Simulation summary

v2-sregTM predicts that the (101) surface of Zr5Ag (P4/mmm) (12.2 Å film) has a DOS within ~0.2 eV of E_F of 1.155 states/eV per atom. optB88-vdW predicts that a (10-10)-oriented surface of Y3RhIn2Al3 (P-62m) (6.2 Å thick) (remark: doubtful) has a DOS within ~0.2 eV of E_F of 1.008 states/eV per atom.